Computed values

Na2GeO3 in Cmc2_1 | r²SCAN | D_calc 3.37 g/cm3 | formation energy with respect to competing phases -57 meV per atom | cohesive energy per atom 4.36 eV atom⁻¹ [measured: density 3.31 g/cm³ (295 K)]
Al9Ir2La in I4_1/amd, (210) surface | r²SCAN | WF 4.21 eV
Hf4O in P2/m | r2SCAN+rVV10 | net magnetic moment μ 0.00 μB per atom
InTlS in P31m | r2SCAN+rVV10 | volume 27.0 Å³/atom
Zn2CdSe3 in Imm2 | r2SCAN+rVV10 | D_calc 5.48 g/cm3 | formation energy with respect to competing phases 7 meV per atom | cohesive energy per atom 2.92 eV atom⁻¹
NbGaGe in Fdd2, (110) surface | the study of adsorption in HSE06 (starting from r2SCAN's structures) | E_ads(H) from HSE06 -0.48 eV | E_ads(N) from HSE06 -1.08 eV | E_ads(H) − E_ads(N) (HSE06) 0.61 eV
MgBi4O9 in P2/c, (11-2) surface | r²SCAN | surface formation energy 0.69 J/m2
PrAg2KI6 in C2 | r2SCAN+rVV10 | shallow-donor binding energy in the hydrogenic effective-mass approximation 278.1 meV | orbit radius of a donor electron in the hydrogenic model 3.8 Å | static dielectric constant for point-charge screening 7.4
rhombohedral K2Sn2O3 in R-3m | HSE | net magnetic moment μ 0.00 μB per atom
K2AsP2 in Fmmm | r²SCAN | energy separation between the highest and second-highest valence bands at the VBM k-point 1.16 eV
MgTi12Ni4Al8C4 in F-43m, no spin | r²SCAN | calculated band gap 0.00 eV
Ir3Ru in I4/mmm, (112) surface | RPBE (remark: on (112), next to Ir and Ru) | RPBE energy barrier for N2 dissociation from the molecularly adsorbed state 2.60 eV | Ea(N2(g) dissociative adsorption, RPBE) 2.30 eV | final-state energy EFS for N2 dissociation (adjacent fragments, RPBE) 0.38 eV | ETS for N2 dissociation in RPBE 2.298 eV
kesterite Ag2ZnGeS4 in I-4 | derived from a search for surface states (r2SCAN) (remark: may differ on a face or cut of like energy; a learned potential puts a cut that couldn't be used 0.11 J/m² lower) | bulk bandgap retention at the surface with a semilocal functional 78 %
Zn2SiO4 phase III | the study of doping limits (r2SCAN, against HSE06's band edges) | n-type doping limit below the conduction band minimum -0.52 eV | lowest Fermi level attainable by p-type doping, referenced to the VBM 1.55 eV
Ti2Mn3Li4O10 in P-1 | r2SCAN+U | modulus of rigidity (G) 62 GPa | Young's modulus (Y) 154 GPa
In4NiCa in Cmcm | r2SCAN+rVV10 | D_calc 7.02 g/cm3 | formation energy with respect to competing phases 13 meV per atom | cohesive energy per atom 3.34 eV atom⁻¹ | density of states at the Fermi level 0.33 per eV per atom